First-principles data

CuZnNiO3 [P-1]; r2SCAN+U; cell volume per atom: 9.8 Å³ per atom
ordered Mg0.5Zn0.5Te [No. 115]; HSE; cell volume per atom: 31.4 Å³ per atom
In1 Rh2 Sb1 [No. 31]; r²SCAN; cell volume per atom: 18.8 Å³ per atom
Ge2 Ir1 O6 [No. 15]; r²SCAN; cell volume per atom: 12.4 Å³ per atom
As2 C1 Ca5 [No. 63]; r²SCAN; cell volume per atom: 32.3 Å³ per atom
Nd1 Te3 Ti1 [No. 62]; r2SCAN+rVV10; cell volume per atom: 29.1 Å³ per atom
Cu3 W1 [No. 164]; r²SCAN; cell volume per atom: 13.0 Å³ per atom
Co1 O7 Ta2 [No. 62]; r2SCAN+U+rVV10; cell volume per atom: 12.2 Å³ per atom